Simulation summary

formula, functional, remark, 0 K thermochemical threshold energy [eV]
gas-phase dissociative ionization e⁻ + Ti(OMe)4 → Ti(OMe)3 + OCH3⁺ (rearranged) + 2 e⁻, PBE0-D3(BJ)//ωB97X-D3(BJ), not checked against measurements, 11.17